First-principles data

crystal  symmetry  case  method  remark  result
gas-phase reaction WBr5 + CH3CH2OH → W(CH3CH2O)Br4 + HBr  -  -  r²SCAN-D4//ωB97X-D3(BJ)  the same calculation in ωB97M-V missed its lab check on transition metals' reaction enthalpies; strong spin-orbit coupling is left out  heat of reaction ΔH at 298 K -49.7 kJ mol⁻¹
N2H4 adsorbed on Ir(111) precovered with 2.9 PF3 per nm²  -  1.03 nm² cell  rev-vdW-DF2  this method missed its lab check on clean surfaces  adsorbate binding energy (negative = attractive) -1.80 eV; shift in adsorption energy vs. the clean surface (positive if weaker) -0.07 eV
tetragonal Ti2CN  I41/amd  Au diffusing by the vacancy mechanism, ordered alloy, substitutional on the Ti site, paired with a Ti vacancy  RPBE on r²SCAN geometries  the same calculation in r2SCAN missed its lab check  activation energy for diffusion with a frozen-in vacancy concentration 2.14 eV
short-circuited HfN(111)/wz-Zn0.67Mg0.33O(0001)/HfN(111) heterostructure with each electrode terminated by its Hf plane  -  film thickness 8 cation layers, ordered zigzag chains of the minor cation, B1-HfN constrained to the film's in-plane lattice, one domain  PBEsol on r²SCAN+rVV10 geometries  not checked against measurements; an interface reacted; carriers spilled into the film in r2SCAN+rVV10, so barriers and fields reflect a pinned band edge, not the interface  out-of-plane electric field Ez inside the film (negative if antiparallel to P) -4.1 MV/cm
bare Co(0001) surface  -  N atom (bonded to 3 F, and to Co of the surface) of intact adsorbed NF3, at a coverage of 1.19/nm²  r²SCAN ΔSCF on r²SCAN+rVV10 geometries  not checked against measurements; at best metastable, as a reacted form is lower  XPS chemical shift of N 1s vs. N bonded to 3 F in NF3(g) (adsorbate-free surface work function added) -4.52 eV; nitrogen 1s chemical shift (initial-state part, relative to nitrogen bonded to 3 F in NF3 vapour, after adding the work function of the surface without adsorbates) 1.14 eV; final-state (FS) term of the N 1s CLS (ref. N bound to 3 F in NF3 gas, adsorbate-free surface WF added) -5.66 eV
sinoite (Si2N2O)  -  P on the Si site, spin-polarized, total moment 1 μB at charge state 0 and 0 μB at charge state -1  DD-r²SCAN + one-dimensional multiphonon theory with HSE06 coupling  one charge is never the lowest (negative U); it has rearranged away from the named sites; one vibration describes it poorly; from an extrapolated curve; other routes probably dominate; such values missed their lab check badly, and real capture can be far faster  direct multiphonon hole capture cross-section at 300 K, charge state -1 7.3e-24 cm²
amorphous 1:3:6 indium-gallium-zinc oxide  -  Ga atom (bonded to 4 O at 1.81 to 1.87 Å), pristine, quenched model 6  LAK on r²SCAN geometries  such values missed their lab check; a learned potential made the glass  C_Q(⁷¹Ga) 24.2 MHz
aqueous cleavage of the Si-Si bond of SiF3-SiH2PH2 (a cluster model of phosphorus-doped silicon) by HF  -  3 additional explicit water molecules, 1 M etchant, associative mechanism  r²SCAN-D4/SMD//B3LYP-D4  this method missed its lab check  ΔGRC relative to isolated reactants (T = 25 °C) 28.3 kJ mol⁻¹; Gibbs energy of the first transition state relative to the separated reactants (Si-F forms, Si-O forms and H transfer, 25 °C) 45.7 kJ/mol; Gibbs free energy of the intermediate (adduct) relative to the separated reactants at 25 °C 31.2 kJ mol⁻¹; free energy of the second transition state (Si–Si bond breaking with hydrogen transfer) with respect to the isolated reactants at 25 °C 93.1 kJ mol⁻¹; ΔG of the product complex vs. separated reactants (25 °C) -98.5 kJ mol⁻¹
cubic Ta  Im-3m  interstitial helium atom at a ⟨100⟩-type edge dislocation, Burgers vector b = ⟨100⟩, ξ = ⟨011⟩, glide on (011), linear defect density of 1 per 9.3 Å  RPBE on PBEsol geometries  the same calculation in r2SCAN missed its lab check  binding energy to the dislocation (positive = attractive) 1.64 eV
reaction Al(acac)(CH3)2* → Al(acac)(CH3)* + CH3* on Al-terminated Ni2Al3(10-11)  -  acac: acetylacetonate  rev-vdW-DF2  this method missed its lab check  ETS − EIS, with the adsorbed reactant as initial state 0.38 eV; transition-state energy relative to the gas-phase reactant -2.35 eV
HfSi2  Cmcm  free-standing 1.09 nm thick (001) film, 6 atomic layers, 300 K, current along [1-10]  RPBE on rescaled r²SCAN geometries  not checked against measurements  ballistic conductance per unit width G/W 4.06 G₀/nm; area-normalized ballistic conductance 0.285 ×10¹⁵ S/m²; (G_bal/A)/(G_bal/A)_bulk 1.14; relative conductivity σ/σ_bulk (constant-τ approximation, same τ for both) 1.35
AlN, layered hexagonal, buckling suppressed by constraint, cation-site dopants Be (4.17%) and Sn (4.17%)  -  relaxed lattice parameters and positions (zero stress), one Al44Be2Sn2N48 SQS, no configurational averaging  r2SCAN  not checked against measurements  a-axis lattice parameter 3.291 angstrom; c-axis length 4.204 angstrom
bare monoclinic-phase ZrO2 (-111) substrate  -  surface Zr atom (bonded to 6 O, and to Cl of the adsorbate; 1.3 Å below the adsorbate-free surface's top heavy atom; one of 4 alike) beside reacted WCl6 (split into Cl5W (on O and Zr) and Cl (on Zr)), at a coverage of 0.75/nm²  r²SCAN ΔSCF on r²SCAN+rVV10 geometries  its lab check passed, but had no case like this; its calibration, in a metal, may not carry over; other products may be lower; less sure for a transition metal in a compound  Zr 3d5/2 core-level binding energy (CLBE, from the surface's pre-adsorption vacuum level, aligned to one measured peak) 186.74 eV
amorphous In-Zn oxide (In:Zn = 1:3)  -  O atom (neighbours Zn at 1.97 Å (which has 4 O), Zn at 2.01 Å (4 O), In at 2.10 Å (5 O), In at 2.34 Å (6 O)), defect-free, quenched sample 5, 1 eV broadening, energy scale calibrated to ZnO's measured peak  LAK with a full core hole on r²SCAN geometries  not checked against measurements; a learned potential made the glass  oxygen K-edge photoabsorption cross section at peak 1 of 2 1.12 Mb; σ_peak (O K-edge, 2nd of 2 peaks) 0.61 Mb
interstitial H near the interface of Si3N4 on GaN(1-100)  -  5.8 Å into the GaN from interface 2, bonded to 1 Ga + 1 N at charge +1, bonded to 3 Ga at charge -1  HSE06  one site in one model; this method missed its lab check  thermodynamic charge-state transition energy (+1/-1) from the valence band top of GaN 2.79 eV; Ec − E(+1/-1), GaN 0.42 eV; thermodynamic transition level ε(+1/-1) relative to the valence band maximum of amorphous Si3N4 1.83 eV; thermodynamic transition level (+1/-1), energy below the conduction band minimum of amorphous Si3N4 2.62 eV
regular Si-Si bond with added H and OH near the interface of SiO2 on Si0.5Ge0.5(001) strained to Si  -  distance from interface 1 into the Si0.5Ge0.5: 1.6 Å  r2SCAN  one site in one model; a lower structure may be missing; its rebonding leaves an atom further out short of a bond; its depth differs with its charge; not checked against measurements  binding energy (positive if bound) relative to a free H atom and a free OH radical (charge +1 before and after) 6.33 eV
the reaction Si2Cl6* → SiCl2SiCl3* + Cl* on Si-terminated Mo3Si(110) precovered with 3.0 CO per nm²  -  1.35 nm² cell  optB88-vdW//rev-vdW-DF2  the same calculation in rev-vdW-DF2 missed its lab check on clean surfaces' barriers; DFT didn't follow the whole path; it binds differently on the clean surface; the clean surface's value is doubtful  coverage-induced shift of the transition-state energy from its clean-surface value, both relative to the gas phase -0.02 eV
amorphous In-Ga-Zn oxide (In:Ga:Zn = 1:1:4)  -  Zn atom (bonded to 3 O and 1 H; to 4 O without the defect; 1.43 Å from the defect) at an O vacancy holding one H (charge -1; as H on metal; the missing O was bonded to 1 Ga and 2 Zn; nearest metals Zn at 1.4 Å, Ga at 1.8 Å, Zn at 2.0 Å, Zn at 3.4 Å and In at 3.6 Å)  r2SCAN  such values missed their lab check; a learned potential made the glass; it may ionize in a larger cell; metals trap two of the electrons, and in HSE06 such forms are almost never as stable as charge +1  electric quadrupole interaction constant C_Q(⁶⁷Zn) 26.2 MHz; η (EFG) 0.66
diamond(100)-2×1 with two H per surface dimer, one on each atom  -  removal of one surface atom as CH(g), cell area 1.01 nm²  RPBE//r²SCAN+rVV10  not checked against measurements; an upper bound  lowest removal energy found among the sites, with any ligands supplied by the surface 10.02 eV
wurtzite (B4) ZnO with a bare (10-10) surface  -  C atom (in C5HF6O2; bonded to O and 2 C; one of 2 alike) of reacted hexafluoroacetylacetone (enol) (split into C5HF6O2 (on Zn) and H (on O)), at a coverage of 0.75/nm²  r²SCAN on r²SCAN+rVV10 geometries  other products may be lower; less sure, as electrons probably drifted into a level that the hole pulls down  QTAIM charge of C in the presence of the core hole, including the hole's charge -0.29 e; core-hole-induced increase in the adsorbate's Bader electron count (overestimates CT) 0.31
H-terminated Ge(100)-(2×1) (one H per dimer atom)  -  etch step (*Ge)2(*GeH)GeCl + HCl(g) → (*Ge)(*GeH)GeCl2 + *GeH (HCl breaking the Ge-Ge back bond), in-plane cell area of 1.28 nm²  r²SCAN+rVV10  its k-points omit Γ, so the gap may be too wide  computed thin-slab energy gap before the reaction step, taking surface states into account 1.39 eV; computed Eg of the thin slab at the TS, surface states included 1.32 eV; computed thin-slab band gap including surface states with the products adsorbed 1.39 eV
cubic ZnS (F-43m) with Br on 6.25% of the S sites (1.6×10²¹ cm⁻³)  -  periodic array of neutral dopants, at the undoped r2SCAN lattice, no spin-orbit coupling  LAK on r²SCAN geometries  not checked against measurements; the Fermi level is uncertain; the sampled k-points may miss some valleys  Fermi level position above the CBM 1.056 eV
amorphous 1:1:2 indium-gallium-zinc oxide  -  36 Zn atoms, pristine, quenched model 8  LAK on r²SCAN geometries  such values missed their lab check; a learned potential made the glass  ⁶⁷Zn C_Q magnitude averaged over all sites 22.2 MHz; ⁶⁷Zn QCC C_Q (mean magnitude over the 29 atoms with oxygen coordination number 4) 22.0 MHz; ⁶⁷Zn QCC C_Q (mean magnitude over the 7 atoms with oxygen coordination number 5) 23.0 MHz
O interstitial near the m-ZrO2(001)/a-SiO2 interface  -  site in a-SiO2 at 4.1 Å from interface no. 1, coordinated by 2 Si in the 0 state and by 2 Si in the -2 state  HSE06  one site in one model; includes a wider rearrangement of the stack; the defect moves or rebonds away from this site; not converged with the cell's size; its depth differs with its charge; this method missed its lab check  effective correlation energy U for defect charge q = -1 -1.55 eV